First-principles data

Crystal	Case	Method	Remark	top-interface electron barrier change from the unmodified interface [eV]
shorted FeCAP made of (001)-oriented Pca21 Hf0.5Zr0.5O2 and (111)-oriented, titanium-terminated TiN electrodes	8-cation-plane film, ordered alloy, TiN (rock salt) strained in-plane to the film, abrupt interfaces, single domain, P referenced to cubic fluorite, W replacing the metal in the electrode's interfacial plane at the top interface, P pointing away from the top interface	RPBE on r2SCAN+rVV10 geometries	not checked against measurements; the film became distorted at an interface; the reference film became distorted at an interface	0.35